Ga5AlN6 [Cmmm]
functional: HISS
theoretical band gap: 2.60 eV

Ca₄O₁₂PbZr₃ [Im3̄m, No. 229]
functional: MACE-MPA-0 (machine-learned potential)
remark: without LO-TO splitting
top optical phonon: 804 cm⁻¹

CSi₃ [P4̄m2, No. 115], +1.6% biaxial strain parallel to (001), zero out-of-plane strain
functional: M06-SX
theoretical band gap: 0.00 eV

InK₂O₄Tl [P2/m, No. 10]
functional: TASK
mean electron mass: 0.45 electron masses